Computed values

Formula  System  Functional  ³⁵Cl nuclear quadrupole coupling constant e²qQ/h [MHz]  ∫(ρ↑ − ρ↓) dV over the atom's Voronoi cell [electrons]
4H-carborundum  B–Cl defect pair (B_C–Cl_C), 4H polytype, charge -1, spin 1/2, on the hexagonal site of C and the quasi-cubic site of C, about C1 symmetry, nucleus: Cl with 3 Si at 2.20 to 2.45 Å, part of the defect, 2.45 Å from the atom with the most spin  PBEsol on HSE06 geometries  16.1  0.017
m-zirconium(IV) oxide  Cl–F defect pair (Cl_O–F_O), charge +1, spin 1/2, on the O site with 3 Zr at a mean 2.09 Å and the O site with 3 Zr at a mean 2.09 Å, about C1 symmetry, nucleus: Cl with 3 Zr at 2.45 to 2.64 Å, 1 F at 2.61 Å and 3 O at 2.69 to 2.79 Å, part of the defect, 2.45 Å from the atom with the most spin  DD-PBE0 on HSE06 geometries  10.3  0.022